First-principles data

DFT (r2SCAN) gives palladium hafnium oxide (PdHfO4) (space group P2_1/c) a density of 8.31 g/cm³, an energy above competing phases of 75 meV/atom and a cohesive energy of 5.69 eV/atom. DFT (r2SCAN) gives intermetallic MgTiNb2 (space group Ibam) a density of 5.65 g/cm³, an energy above competing phases of 26 meV/atom, a cohesive energy of 4.79 eV/atom and a states at Fermi level of 1.07 per eV per atom. DFT (r2SCAN) gives intermetallic ScTiPt2 (space group P4/mmm) a density of 12.07 g/cm³, an energy above competing phases of 109 meV/atom, a cohesive energy of 6.08 eV/atom and a states at Fermi level of 0.68 per eV per atom. DFT (r2SCAN) gives Ti2CuSn (space group I4/mmm) a density of 6.94 g/cm³, an energy above competing phases of 20 meV/atom, a cohesive energy of 4.43 eV/atom and a states at Fermi level of 0.28 per eV per atom. r2SCAN+rVV10 gives intermetallic K5Hg3Sn2Bi (space group Cmc2_1) a density of 5.25 g/cm³, an energy above competing phases of 76 meV/atom, a cohesive energy of 1.77 eV/atom and a states at Fermi level of 0.04 per eV per atom. DFT (r2SCAN) gives cobalt palladium silicide (CoPd5Si3) (space group Amm2) a density of 8.99 g/cm³, an energy above competing phases of 78 meV/atom and a states at Fermi level of 0.13 per eV per atom. DFT (r2SCAN) gives Zn5Fe5GaGeS16 (space group P1) a density of 3.58 g/cm³, an energy above competing phases of 62 meV/atom and a cohesive energy of 3.68 eV/atom. DFT (r2SCAN) predicts that yttrium scandium fluoride (YScF6) (space group P2_1/m) has a density of 4.50 g/cm³, an energy above competing phases of 28 meV/atom and a cohesive energy of 6.02 eV/atom. r2SCAN+U gives CuNiCoFeO4 (space group P2_1/m) a density of 5.71 g/cm³ and an energy above competing phases of 43 meV/atom. r2SCAN+U predicts that lanthanum nickel iron oxide (La2NiFeO6) (space group P2_1/c) has a density of 6.85 g/cm³, an energy above competing phases of 9 meV/atom and a states at Fermi level of 0.12 per eV per atom. DFT (r2SCAN) gives Cu2Cd2O5 (space group P42/m) a density of 6.81 g/cm³, an energy above competing phases of 139 meV/atom, a cohesive energy of 3.50 eV/atom and a states at Fermi level of 0.28 per eV per atom. DFT (r2SCAN) gives NaCl-type BaO a density of 5.98 g/cm³, an energy above competing phases of -511 meV/atom and a cohesive energy of 5.20 eV/atom. As measured, it has a density of 6.02 g/cm³ (halite type) and a cohesive energy of 235 kcal/mol (rock salt).